Calculated properties

Compound & Space group & Case & Theory & Remark & Result \\
\hline
Na₃AlGeSe & Cc, monoclinic & Seᵢ⁰ defect, 24-site supercell & HSE & - & calculated widest gap in the density of states around EF 0.924 eV; calculated energy gap between occupied and unoccupied states 0.924 eV \\
Li2LuCl5 & I4/m & (100) surface, 4.0 Å film & DFT-LDA & - & VBM depth below vacuum 6.91 eV \\
Fe6Co4NiPd & I4/mmm & - & LDA (VWN) & - & calculated energy gap 0.00 eV \\
Al₄Sb₃P & P-43m, cubic & Alᵢ⁰ defect, 32-site supercell & GGA-PBE & - & calculated widest gap in the density of states around EF 0.672 eV; calculated energy gap between occupied and unoccupied states 0.000 eV \\
ScAl3N4 & Pm-3m & - & SevenNet-0 (machine-learned potential) & - & bulk modulus 300 GPa \\
AlBP₂ & P3m1, trigonal & Si_B defect (site 3 of 3), 1/9 substitution & HSE & doubtful & M_tot per cell 0.500 μ_B; maximum spin magnetic moment on a single atom 0.056 μ_B \\
Pb₂SSe(11-20) surface & P3m1, trigonal & 8.4 Å thick film & HSE & - & VBM depth below vacuum 4.76 eV \\
AlGa & P4/mmm, tetragonal & - & r²SCAN & - & volume 16.5 Å3/atom \\
Pt2SSe3 & Cm & sheet, 2 layers & r²SCAN+rVV10 & doubtful & electron affinity (EA) 4.99 eV \\
GeSnSSe(11-20) surface & R3m, rhombohedral & 8.0 Å thick film & DFT-LDA & - & electron affinity (EA) 4.00 eV \\
HfZrSi2O8 & I-4 & - & r²SCAN & doubtful: it includes the strain energy of another functional's geometry & formation energy per atom -3.43 eV atom⁻¹ \\
CaPdBr6 & R-3 & Ir substituting for Pd, 1 in 4 & MACE-MPA-0 (machine-learned potential) & - & substitution energy E_sub -0.20 eV \\